DFT results

Q: What does ωB97X-D3(BJ) give for the MoOCl4 + CH3CH2OH → MoO(CH3CH2O)Cl3 + HCl TS (protolysis, gas phase) (reaction path with spin multiplicity 1)?
A: The length of the forming H–Cl bond is 1.51 Å and the MBO of the forming H–Cl bond is 0.57.